First-principles data

Task: estimate the HSE06 ΔSCF on r²SCAN+rVV10 geometries result for an S atom (in C2H5S; bonded to C, and to Al of the surface; accepting an H bond from O) of reacted EtSH (split into C2H5S (on Al) and H (on O)) on clean (1-102) face of Al2O3 in the alpha phase (surface coverage 0.82 nm⁻²) (remark: not checked against measurements; other products may be lower).
Answer: S 2p3/2 core-level shift (CLS) referenced to S bonded to H and C in gas-phase C2H5SH -2.54 eV

Q: What does RPBE//rev-vdW-DF2 give for atomic H adsorbed on Al/Cu-terminated η2-CuAl(001) (axes b < c < a) (remark: the same calculation in rev-vdW-DF2 missed its lab check)?
A: The formation energy relative to H2(g) is -0.12 eV.

Q: What does r2SCAN meta-GGA give for a Zn atom (neighbours O at 1.90, 1.94 and 1.99 Å; H at 1.81 Å; nearest metal Zn at 2.88 Å; 1.74 Å from the defect) at an O vacancy holding one H (charge +1; as H on metal; the missing O was bonded to 2 In and 2 Zn; nearest metals Zn at 1.7 Å, In at 2.0 Å, In at 2.6 Å, Zn at 2.8 Å and Zn at 3.0 Å) in a-In–Ga–Zn–O with cation ratio In:Ga:Zn = 5:1:6 (remark: such values missed their lab check; a learned potential made the glass)?
A: The ⁶⁷Zn quadrupole coupling constant (C_Q) is 25.6 MHz and the electric-field-gradient (EFG) asymmetry η is 0.22.

Task: estimate the r2SCAN meta-GGA result for an O atom (bonded to 1 In and 3 Zn; 3.85 Å from the defect) at two interstitial H from a split H2 (charge 0; as one H on metal and a hydroxyl; the metals nearest to either H are In at 1.9 Å, Zn at 2.4 Å, Zn at 2.4 Å, Zn at 2.5 Å and Zn at 2.5 Å) in amorphous In-Ga-Zn oxide (In:Ga:Zn = 2:1:2) (remark: not checked against measurements; a learned potential made the glass; with the core hole its sign may differ).
Answer: ΔE_B(O 1s, initial state) with respect to the pristine-film O average -0.07 eV and initial-state O 1s core-level binding energy shift relative to the same atom in the defect-free structure 0.02 eV